Simulation summary

Task: estimate the r²SCAN result for an extra Ni atom in fluorosilicate glass (SiOF) with 7% F (q = +1, cell-to-cell mean) (remark: not checked against measurements; the glass is a bond-switching model).
Answer: overall barrier to travel 10 Å from the most stable position 0.74 eV

Task: estimate the PBEsol on r²SCAN geometries result for an extra Ir atom in amorphous Ta2O5 (charge +3, mean over cells) (remark: not checked against measurements; a learned potential made the glass; may be too low, as a lower state was found).
Answer: overall barrier to travel 10 Å from the most stable position 2.63 eV

Task: estimate the r²SCAN result for one Ni atom incorporated in the a-SiC:H network with 42% H (q = 0, cell-to-cell mean) (remark: not checked against measurements; the glass is a bond-switching model).
Answer: overall barrier to travel 10 Å from the most stable position 1.95 eV

Q: What does r²SCAN+rVV10 on r²SCAN geometries give for a single interstitial Co atom in a-Si4O5N2 (q = +1, cell-to-cell mean) (remark: not checked against measurements; a learned potential made the glass)?
A: The overall barrier to travel 10 Å from the most stable position is 1.69 eV.

Task: estimate the r²SCAN+rVV10 on r²SCAN geometries result for a single interstitial Ir atom in a-WO3 (q = +3, cell-to-cell mean) (remark: not checked against measurements; a learned potential made the glass; a saddle is unconfirmed; the glass settles at the lowest site, which raises the barrier; may be too low, as a lower state was found; a lower path may be missing).
Answer: overall barrier to travel 10 Å from the most stable position 3.57 eV

Q: What does HSE06 on r²SCAN geometries give for a single interstitial Mo atom in a-TiSi2O6 (q = 0, cell-to-cell mean) (remark: not checked against measurements; a learned potential made the glass; charge or spin leaves the guest in some cells; an electronic state is unsure)?
A: The overall barrier to travel 10 Å from the most stable position is 2.65 eV.

Task: estimate the DD-PBE0 on r²SCAN geometries result for a single interstitial Ge atom in a-In2O3 (q = +4, cell-to-cell mean) (remark: not checked against measurements; a learned potential made the glass; a lower path may be missing).
Answer: overall barrier to travel 10 Å from the most stable position 3.27 eV

Q: What does r²SCAN+rVV10 on r²SCAN geometries give for an extra Ni atom in organosilicate glass (SiCOH) with one methyl group to each Si (charge 0, mean over cells) (remark: not checked against measurements; the glass is a bond-switching model)?
A: The overall barrier to travel 10 Å from the most stable position is 1.34 eV.

Task: estimate the HSE06 on r²SCAN geometries result for a single interstitial Rh atom in a-ZrSiO4 (q = +1, cell-to-cell mean) (remark: not checked against measurements; a learned potential made the glass).
Answer: overall barrier to travel 10 Å from the most stable position 1.88 eV

Q: What does PBEsol on r²SCAN geometries give for a-SiO2 with one OH per six Si and one extra Ga atom (q = +1, cell-to-cell mean) (remark: not checked against measurements; the glass is a bond-switching model; a lower path may be missing)?
A: The overall barrier to travel 10 Å from the most stable position is 0.92 eV.

Task: estimate the r²SCAN+rVV10 on r²SCAN geometries result for a single interstitial Co atom in a-Sc2O3 (q = 0, cell-to-cell mean) (remark: not checked against measurements; a learned potential made the glass; a lower path may be missing).
Answer: overall barrier to travel 10 Å from the most stable position 1.74 eV

Task: estimate the DD-PBE0 on r²SCAN geometries result for interstitial Ag in a-SiCN:H with 21 at.% H (q = 0, cell-to-cell mean) (remark: not checked against measurements; the glass is a bond-switching model; charge or spin leaves the guest in some cells; the guest binds to a flaw of the glass in some cells; a lower path may be missing).
Answer: overall barrier to travel 10 Å from the most stable position 2.10 eV

Q: What does PBEsol on r²SCAN geometries give for a single interstitial Ag atom in a-Si2N2O (q = +1, cell-to-cell mean) (remark: not checked against measurements; a learned potential made the glass; the guest binds to a flaw of the glass in some cells)?
A: The overall barrier to travel 10 Å from the most stable position is 2.14 eV.

Task: estimate the r²SCAN result for amorphous SiO2 (densified) containing one interstitial Rh atom (q = +1, cell-to-cell mean) (remark: not checked against measurements; the glass is a bond-switching model).
Answer: overall barrier to travel 10 Å from the most stable position 1.04 eV

Task: estimate the DD-PBE0 on r²SCAN geometries result for a single interstitial La atom in a-WO3 (q = +3, cell-to-cell mean) (remark: not checked against measurements; a learned potential made the glass; may be too low, as a lower state was found; a lower path may be missing).
Answer: overall barrier to travel 10 Å from the most stable position 2.30 eV

Task: estimate the DD-PBE0 on r²SCAN geometries result for an extra W atom in fluorosilicate glass (SiOF) with 7% F (q = +1, cell-to-cell mean) (remark: not checked against measurements; the glass is a bond-switching model; a lower path may be missing).
Answer: overall barrier to travel 10 Å from the most stable position 2.01 eV

Q: What does r²SCAN give for a single interstitial Ir atom in a-In2O3 (q = -1, cell-to-cell mean) (remark: not checked against measurements; a learned potential made the glass; charge or spin leaves the guest in some cells; an electronic state is unsure; a lower path may be missing)?
A: The overall barrier to travel 10 Å from the most stable position is 3.15 eV.

Q: What does HSE06 on r²SCAN geometries give for a single interstitial In atom in a-Ta3N5 (q = +3, cell-to-cell mean) (remark: not checked against measurements; a learned potential made the glass; a lower path may be missing)?
A: The overall barrier to travel 10 Å from the most stable position is 3.91 eV.